Calculated properties

DFT-r2SCAN run on tetragonal FeNi14Si (P4/mmm, #123), neutral point defect Si(Ni) (site 3 of 5), vs. pure elements, 32 atoms/cell finished: formation energy = -1.39 eV
DFT-HSE06 run on tetragonal LaAg3Al (100) (I4mm, #107), 6.4 Å thick film finished: calculated band gap = 0.00 eV
DFT-PBEsol run on monoclinic Sc2PtSn (P2_1/m, #11) (remark: without LO-TO splitting) finished: highest zone-center phonon frequency = 261 cm-1
DFT-PBEsol run on ZrTi3V2C6 (C2/m), (110) surface, 8.7 Å film finished: work function = 3.96 eV
DFT-HSE06 run on orthorhombic Ti2Co3Ir (Pmn2_1, #31) (remark: doubtful: it relaxed to a cell whose proportions differ from the given one's by over 8%) finished: density of states within about 0.4 eV of the Fermi level = 0.436 states/eV per atom
rVV10 run on monoclinic Hf2ZrTiSe8 (C2/m, #12), point defect In(Hf), sublattice concentration 1/8 finished: substitution energy = 3.23 eV
N12 run on rhombohedral CuGePSe (R3m, #160), neutral point defect V(Ge), vs. pure elements, 28 atoms/cell (remark: doubtful: it includes the strain energy of another functional's geometry) finished: formation energy = 2.16 eV
DFT-r2SCAN run on Sn6Sb2TeSe3 (P-1) finished: lattice constant a = 4.309 Å, lattice constant b = 8.610 Å, lattice constant c = 9.660 Å